Computed values

formula; space group; system; theory; remark; result
Hf3ZrO8; Amm2; +3% biaxial strain in the (001) plane, other dimensions held; HISS; -; computed smallest direct gap 6.601 eV
SrCF; C2/m; -3% biaxial strain in the (001) plane; HSEsol; -; computed smallest direct gap 5.203 eV
HgZn4S2Se3; R3m; -; SevenNet-l3i5 (machine-learned potential); -; bulk modulus 59 GPa
Mg2MnIBr5; Cm; spins ferromagnetic; rVV10; -; volume 28.3 Å³ per atom
Rb2Sc2Bi2S; I4/mmm; -; rVV10; without LO-TO splitting; highest zone-center phonon frequency 375 cm⁻¹
TaHfW2; Fm-3m; -; hybrid DFT (HSE06); -; computed band gap 0.00 eV
TaWAs2; Imm2; -; DFT (r2SCAN); -; volume 16.7 Å³ per atom
As9Se4S2; P-1; -; BEEF-vdW; doubtful: it includes the strain energy of another functional's geometry; formation energy -0.01 eV per atom
Fe3Cu5; P2/m; at 8 GPa; hybrid DFT (HSE06); -; computed band gap 0.00 eV
Pb2SnS3; Amm2; -0.5% uniaxial strain along [001]; rev-vdW-DF2; -; "energy relative to the unstrained cell 0.134 meV/atom; uniaxial stress, positive in tension -0.273 GPa"
FePtPdNi; P2/m; -; r2SCAN+rVV10; -; net magnetic moment 1.16 μB per atom
Hf4Ru3Zn; P4/mmm; at 8 GPa; OFR2; -; density of states within about 0.2 eV of the Fermi level 0.239 states/eV per atom